Computed values

Within RPBE//rev-vdW-DF2, the reaction Ni(tmeda)(C2H5)Cl* + H* → Ni(tmeda)Cl* + C2H6* on Al/Ni-terminated NiAl(110) (tmeda: tetramethylethylenediamine) (remark: this method puts whole depositions too far uphill) is found to have a reaction energy E_rxn, non-interacting separate adsorbates of -1.44 eV. the reaction Ta(CH3)3Cl2(g) + 5 SiH2I2(g) → TaSi2(s) + 5/2 SiI4(g) + 1/2 SiCl2(g) + 3 H2(g) + 3 CH4(g) + HCl(g) was studied in RPBE//rev-vdW-DF2 (remark: this method missed its lab check, putting depositions too far uphill), where its reaction energy from total electronic energies equals -2.13 eV, its ΔrG at 200 °C, pi = 1 bar for every gas equals -3.59 eV, its ΔrG at 300 °C, pi = 1 bar for every gas equals -3.91 eV and its ΔrG at 400 °C, pi = 1 bar for every gas equals -4.22 eV. Within HSE06, Si substitutional at the S site of freestanding single-layer 2H-MoS2 (remark: such values missed their lab check) is found to have a (+2/+1) level relative to the valence band maximum of -0.44 eV, a (+2/+1) level's depth below the conduction band minimum of 2.66 eV, an ε(+2/+1) − E_vac of -6.82 eV, a (+1/0) level relative to the valence band maximum of -0.10 eV, a (+1/0) level's depth below the conduction band minimum of 2.32 eV and an ε(+1/0) − E_vac of -6.47 eV. Within RPBE on r2SCAN geometries, Rh interstitial in a-Ti47N33O20 (initial guess: largest voids, structure relaxed, mean across sites) (remark: the same calculation in r2SCAN missed its lab check; a learned potential made the glass; the glass settled further at some sites; some hops end in hardly any well; single hops understate the barrier to diffusion) is found to have a migration barrier of the lowest-energy single hop, relative to its starting site of 1.13 eV and a solution energy at the easiest hop's saddle against bulk Rh of 2.40 eV. Within PBEsol ΔSCF on r2SCAN+rVV10 geometries, a surface Ru atom (bonded to H and 9 Ru, and to C of the adsorbate; level with the adsorbate-free surface's top heavy atom) beside reacted tricarbonyl(2,3-dimethylbutadiene)ruthenium (split into C8H10O2Ru (on Ru) and CO (on Ru)) on bare Ru(0001) (coverage 0.99 per nm²) (remark: its lab check passed, but had no case like this; other products may be lower) is found to have a Ru 3d5/2 core-electron binding energy (CEBE) from EF on a scale anchored to one measured line of 279.79 eV and a XPS chemical shift of Ru 3d5/2 from the substrate component of -0.20 eV. Within r2SCAN+rVV10, a slab model of the antipolar orthorhombic Pbca HfO2 (211) surface (free-standing, 5 cation layers) (indexed with a = 10.0 Å, b = 5.2 Å, c = 5.0 Å, slab cell relaxed in plane, per-area values normalized to the as-cut area, no adsorbates) (remark: not checked against measurements; the k-mesh can miss a band edge) is found to have an ionisation energy (mean of both faces) of 7.15 eV, a χ (mean of both faces) of 2.80 eV and a computed bandgap (counting any surface states) of 4.35 eV. Within r2SCAN ΔSCF on r2SCAN+rVV10 geometries, a Hf atom (in Cl2HHfO; bonded to O and 2 Cl, and to 3 O of the surface) of the adsorbed product of the step O-HfCl3* + H2O → O-HfCl2(OH)* + HCl (earlier: HfCl4 binds at O-H and loses Cl as HCl) on hydroxylated α-Al2O3(0001), with 15.3 bridging OH per nm² (coverage 0.73 per nm²) (remark: not checked against measurements; the product may have lower forms; less sure for a transition metal in a compound) is found to have a Hf 4f7/2 binding energy shift relative to Hf bonded to 4 Cl in gas-phase HfCl4 of -3.36 eV, an initial-state Hf 4f7/2 chemical shift referenced to Hf bonded to 4 Cl atoms in the free HfCl4 molecule of -2.63 eV and a screening term in ΔEB(Hf 4f7/2) relative to Hf bound to 4 Cl in HfCl4(g) of -0.73 eV. A native As interstitial in zinc-blende gallium monoarsenide (No. 216) (net charge -1 e) was studied in r2SCAN, where its q_Bader(Ga) averaged over 2 atoms 4.5 Å from the defect center equals 0.67 e and its q_Bader(Ga) averaged over 2 atoms 4.6 Å from the defect center equals 0.67 e. zinc blende AlN with Nd on 25% of the cation sites (stress-free, one quasi-random Al36Nd12N48 cell) was studied in HSE06 on r2SCAN+rVV10 geometries (remark: this method missed its lab check; 4f levels left out), where its computed bandgap (counting any defect levels) equals 3.50 eV. Within PBEsol, hexagonal YPtIn (No. 189) (r²SCAN geometry) is found to have a Sharvin conductance per unit area through the (0001) plane of 0.615 ×10¹⁵ S/m², a Sharvin conductance per unit area through the (10-10) plane of 0.365 ×10¹⁵ S/m², a Sharvin conductance per unit area through the (11-20) plane of 0.369 ×10¹⁵ S/m² and a Sharvin conductance per unit area through the (10-11) plane of 0.603 ×10¹⁵ S/m². A freestanding (101) thin film (t = 0.59 nm) of tetragonal moly disilicide (No. 139) (6-atomic-layer slab, Si-terminated on both sides, unrelaxed spacing of 0.99 Å to the subsurface Mo layer, ordered F adlayer of 7.4 atoms/nm² on the top surface) was studied in r2SCAN (remark: not checked against measurements), where its adsorption energy per F atom relative to ½ F2 (negative = bound, no ZPE) equals -4.23 eV. Within ωB97M-V//ωB97X-D3(BJ), the gas-phase dissociative ionization e⁻ + B(OEt)2 → B(OEt)⁺ + OEt + 2 e⁻ (remark: not checked against measurements; a structure keeps a stray imaginary mode) is found to have a thermochemical threshold at 0 K of 12.23 eV.